Q: What does HSE06 give for CaLu₂O₄ (Fd3̄m)?
A: The calculated least direct gap is 5.52 eV, the calculated band gap with spin-orbit coupling is 5.42 eV and the calculated least direct gap with spin-orbit coupling is 5.49 eV.